First-principles data

According to DD-PBE0 on HSE06 geometries, niobium replacing silicon (Nb_{Si}) in α-quartz SiO2 (space group P3_221, No. 154) (charge -1, spin 1, about C2 symmetry, nucleus: O with 2 Si at 1.61 to 1.63 Å, 3.4 Å from the atom with the most spin, mean of 2 alike) has an isotropic ¹⁷O hyperfine coupling a of -0.12 MHz, an axial ¹⁷O hyperfine coupling b (A∥ = a + 2b) of -0.35 MHz, a quadrupole coupling eQVzz/h of ¹⁷O of -5.55 MHz and a net spin on the atom (in its Voronoi cell) of 0.007 electrons.
At the DD-PBE0 on HSE06 geometries level, cobalt replacing hafnium (Co_{Hf}) in monoclinic HfO2 (space group P2_1/c, No. 14) (charge -1, spin 2, about C1 symmetry, nucleus: O with 1 Co at 2.02 Å and 2 Hf at 2.02 to 2.03 Å, 2.02 Å from the atom with the most spin) shows an isotropic ¹⁷O hyperfine coupling a of -14.6 MHz, an axial ¹⁷O hyperfine coupling b (A∥ = a + 2b) of -5.98 MHz, a quadrupole coupling eQVzz/h of ¹⁷O of -2.04 MHz and a net spin on the atom (in its Voronoi cell) of 0.149 electrons.
At the DD-PBE0 on HSE06 geometries level, a vacancy of Zn in wurtzite ZnO (space group P63mc) (charge 0, spin 1, about Cs symmetry, nucleus: O with 4 Zn at 1.96 to 1.98 Å, 3.02 Å from the atom with the most spin, mean of 2 alike) shows an isotropic ¹⁷O hyperfine coupling a of -1.65 MHz, an axial ¹⁷O hyperfine coupling b (A∥ = a + 2b) of -2.78 MHz, a quadrupole coupling eQVzz/h of ¹⁷O of -0.52 MHz and a net spin on the atom (in its Voronoi cell) of 0.029 electrons.
According to r2SCAN on HSE06 geometries, hydrogen at an interstitial site (H_{i}) in monoclinic ZrO2 (charge 0, spin 1/2, about C1 symmetry, nucleus: O with 4 Zr at 2.15 to 2.29 Å, 2.15 Å from the atom with the most spin) (remark: this charge is never the stable one; in a test radical the isotropic part was over 25% off the all-electron value) has an isotropic ¹⁷O hyperfine coupling a of -3.70 MHz and an axial ¹⁷O hyperfine coupling b (A∥ = a + 2b) of -6.11 MHz.
At the DFT-HSE06 level, interstitial O next to interstitial O in α-Al2O3 (space group R-3c) (charge +2, spin 1, about C1 symmetry, nucleus: O with 1 O at 1.38 Å and 2 Al at 1.84 to 1.85 Å, part of the defect, 2.07 Å from the atom with the most spin) shows an isotropic ¹⁷O hyperfine coupling a of -36.6 MHz, an axial ¹⁷O hyperfine coupling b (A∥ = a + 2b) of -19.0 MHz, a quadrupole coupling eQVzz/h of ¹⁷O of -15.9 MHz, a field-gradient asymmetry η of 0.15, a net spin on the atom (in its Voronoi cell) of 0.209 electrons and a net s spin on the atom (in its PAW sphere) of 0.010 electrons.
At the PBEsol on HSE06 geometries level, a defect pair of magnesium replacing zinc and a zinc-on-gallium antisite defect (Mg_{Zn}–Zn_{Ga}) in InGaZnO4 (space group P2/m, No. 10) (Ga and Zn ordered in rows, charge 0, spin 1/2, about C1 symmetry, nucleus: O with 1 Ga at 1.94 Å, 1 Mg at 2.04 Å and 1 Zn at 2.08 Å, with the most spin) shows an isotropic ¹⁷O hyperfine coupling a of -17.9 MHz, an axial ¹⁷O hyperfine coupling b (A∥ = a + 2b) of -61.0 MHz, a quadrupole coupling eQVzz/h of ¹⁷O of -4.84 MHz and a net spin on the atom (in its Voronoi cell) of 0.407 electrons.
According to DD-PBE0 on HSE06 geometries, a defect pair of carbon replacing nitrogen and a vacant nitrogen site (C_{N}–Va_{N}) in Si2N2O (space group Cmc2_1, No. 36) (charge +3, spin 1/2, about C1 symmetry, nucleus: O with 2 Si at 1.61 to 1.64 Å, 2.76 Å from the atom with the most spin) has an isotropic ¹⁷O hyperfine coupling a of -17.7 MHz, an axial ¹⁷O hyperfine coupling b (A∥ = a + 2b) of -3.33 MHz, a quadrupole coupling eQVzz/h of ¹⁷O of -5.34 MHz and a net spin on the atom (in its Voronoi cell) of 0.021 electrons.
According to DFT-HSE06, a vacant hafnium site (Va_{Hf}) in HfZrO4 (space group Pc, No. 7) (polar orthorhombic phase, Hf and Zr in alternate (001) planes, charge -1, spin 1/2, about C1 symmetry, nucleus: O with 1 O at 1.32 Å, 1 Hf at 2.26 Å and 1 Zr at 2.42 Å, 1.32 Å from the atom with the most spin) (remark: the state is in doubt) has an isotropic ¹⁷O hyperfine coupling a of -38.3 MHz, an axial ¹⁷O hyperfine coupling b (A∥ = a + 2b) of -59.6 MHz, a quadrupole coupling eQVzz/h of ¹⁷O of -14.3 MHz, a field-gradient asymmetry η of 0.72, a net spin on the atom (in its Voronoi cell) of 0.331 electrons and a net s spin on the atom (in its PAW sphere) of 0.006 electrons.